Simulation summary

Ta5NbN6 [P-62m, No. 189]; PET-OMat-S (machine-learned potential); Hill-averaged shear modulus GH 177.9 GPa; E_VRH 455.7 GPa; maximum zone-centre vibrational frequency of the computational cell 633.6 cm-1; mixing energy relative to NbN and TaN in the P63/mmc structure -5.476 meV atom⁻¹; ν_VRH 0.281; longitudinal sound velocity vl (polycrystalline) 6.483 km s⁻¹
Al8As5Sb3 [R3m, No. 160]; PET-OMAD-S (machine-learned potential); Hill-averaged shear modulus GH 32.04 GPa; E_VRH 81.51 GPa; elastic stiffness c11 105.8 GPa; elastic stiffness c12 37.56 GPa; elastic stiffness c13 32.89 GPa; elastic stiffness c33 118.1 GPa
CoAl2Si [P63/mmc]; SevenNet-l3i5 (machine-learned potential) (remark: doubtful: the cell is unstable against strain in DFT); Hill-averaged shear modulus GH 54.58 GPa; E_VRH 145.1 GPa; elastic stiffness c11 245.5 GPa; elastic stiffness c12 125.8 GPa; elastic stiffness c13 81.80 GPa; elastic stiffness c33 217.6 GPa
W4SiC3 [Fmm2, No. 42]; PET-MAD-S 1.6 (machine-learned potential); Hill-averaged shear modulus GH 168.7 GPa; E_VRH 430.8 GPa; maximum zone-centre vibrational frequency of the computational cell 574.7 cm-1; mixing energy relative to WC and WSi in the P-6m2 structure 311.1 meV atom⁻¹; ν_VRH 0.277; longitudinal sound velocity vl (polycrystalline) 6.210 km s⁻¹
half-Heusler HfRhBi; PET-OMat-S (machine-learned potential); Hill-averaged shear modulus GH 52.23 GPa; E_VRH 137.8 GPa; elastic stiffness c11 199.0 GPa; elastic stiffness c12 91.21 GPa; elastic stiffness c44 51.15 GPa; ν_VRH 0.319
Ta2Nb2CN [P3m1, No. 156]; PET-OMat-S (machine-learned potential); Hill-averaged shear modulus GH 91.07 GPa; E_VRH 241.3 GPa; elastic stiffness c11 382.2 GPa; elastic stiffness c12 127.7 GPa; elastic stiffness c13 160.8 GPa; elastic stiffness c33 406.3 GPa
Li2SnO3 [Cmmm, No. 65]; DFT (PBEsol); Hill-averaged shear modulus GH 40.46 GPa; E_VRH 109.0 GPa; ν_VRH 0.347; longitudinal sound velocity vl (polycrystalline) 6.003 km s⁻¹; polycrystalline shear wave velocity 2.902 km s⁻¹
TiPdSi [P-62m, No. 189]; MACE-MPA-0 (machine-learned potential); Hill-averaged shear modulus GH 68.57 GPa; E_VRH 178.7 GPa; elastic stiffness c11 222.9 GPa; elastic stiffness c12 87.92 GPa; elastic stiffness c13 134.5 GPa; elastic stiffness c33 207.0 GPa
TiIrRhAl6 [P4mm, No. 99]; PET-OMat-S (machine-learned potential); Hill-averaged shear modulus GH 50.03 GPa; E_VRH 129.5 GPa; elastic stiffness c11 202.7 GPa; elastic stiffness c12 20.23 GPa; elastic stiffness c13 85.45 GPa; elastic stiffness c33 160.5 GPa
SrCaAu2 [Amm2, No. 38]; PET-OMat-S (machine-learned potential); Hill-averaged shear modulus GH 17.81 GPa; E_VRH 46.71 GPa; ν_VRH 0.311; longitudinal sound velocity vl (polycrystalline) 2.903 km s⁻¹; polycrystalline shear wave velocity 1.519 km s⁻¹; Debye temperature derived from elastic moduli 166.5 K
ZnNiO2 [Pmmm, No. 47]; rigid-ion Morse (force field); Hill-averaged shear modulus GH 115.0 GPa; E_VRH 287.6 GPa; maximum zone-centre vibrational frequency of the computational cell 732.1 cm-1; ν_VRH 0.250; longitudinal sound velocity vl (polycrystalline) 6.974 km s⁻¹; polycrystalline shear wave velocity 4.025 km s⁻¹
Cd2Zn2S3Se [Pmm2, No. 25]; Stillinger-Weber (force field); Hill-averaged shear modulus GH 34.14 GPa; E_VRH 88.21 GPa; ν_VRH 0.292; longitudinal sound velocity vl (polycrystalline) 4.919 km s⁻¹; polycrystalline shear wave velocity 2.666 km s⁻¹; Debye temperature derived from elastic moduli 311.7 K
ReNi2 [Cmcm, No. 63]; SevenNet-0 (machine-learned potential); Hill-averaged shear modulus GH 52.09 GPa; E_VRH 146.7 GPa; ν_VRH 0.408; longitudinal sound velocity vl (polycrystalline) 4.929 km s⁻¹; polycrystalline shear wave velocity 1.941 km s⁻¹; Debye temperature derived from elastic moduli 284.8 K
La2Ni3Ge [P-6m2, No. 187]; SevenNet-l3i5 (machine-learned potential); Hill-averaged shear modulus GH 15.82 GPa; E_VRH 44.89 GPa; elastic stiffness c11 129.1 GPa; elastic stiffness c12 100.1 GPa; elastic stiffness c13 77.14 GPa; elastic stiffness c33 93.90 GPa
ZnCoB [P4/nmm, No. 129]; PET-OMat-S (machine-learned potential); Hill-averaged shear modulus GH 70.12 GPa; E_VRH 183.5 GPa; elastic stiffness c11 256.7 GPa; elastic stiffness c12 88.02 GPa; elastic stiffness c13 120.6 GPa; elastic stiffness c33 273.2 GPa
LiRhS2 [P-3m1, No. 164]; PET-OMat-S (machine-learned potential); Hill-averaged shear modulus GH 40.21 GPa; E_VRH 102.2 GPa; elastic stiffness c11 163.2 GPa; elastic stiffness c12 51.51 GPa; elastic stiffness c13 41.33 GPa; elastic stiffness c33 97.90 GPa